Computed values

When tetragonal HfO2:La,P (P42/nmc, 3.12% La and 3.12% P relative to all cations) (zero stress, one Hf30LaPO64 special quasirandom structure (SQS)) is calculated with PBEsol (remark: not checked against measurements; the tetragonal cell is distorted, and is tetragonal only on average), the average ion-clamped dielectric constant ε_∞ is 5.07.

When a defect pair of a substitutional sulfur atom and fluorine in an interstitial position in diamond cubic Si [Fd-3m, #227] (charge 0, spin 1/2, about Cs symmetry, nucleus: S with 3 Si at 2.31 Å and 1 F at 2.47 Å, part of the defect, 2.31 Å from the atom with the most spin) is calculated with HSE06 (remark: probably depends on the cell's size; sensitive to the k-mesh; the isotropic part lacks core polarization), the isotropic ³³S hyperfine constant is 104 MHz and the anisotropic ³³S hyperfine parameter b (A∥ = a + 2b) is 3.50 MHz.